Computed values

SevenNet-l3i5 (machine-learned potential) run on Tl2SnF6 (Fm-3m, No. 225) finished: longitudinal sound speed in the polycrystalline material = 1.847 km/s, vt (polycrystal) = 0.874 km/s, elastic Debye temperature θD = 108.7 K
PET-OMat-S (machine-learned potential) run on TaNbNiAl (F-43m, No. 216), on the lattice of TaMoNiAl finished: longitudinal sound speed in the polycrystalline material = 4.767 km/s, vt (polycrystal) = 1.730 km/s, elastic Debye temperature θD = 237.7 K
SevenNet-0 (machine-learned potential) run on Sc3CdIr4Rh4Al4 (P-43m, No. 215) finished: longitudinal sound speed in the polycrystalline material = 4.474 km/s, vt (polycrystal) = 1.461 km/s, elastic Debye temperature θD = 199.6 K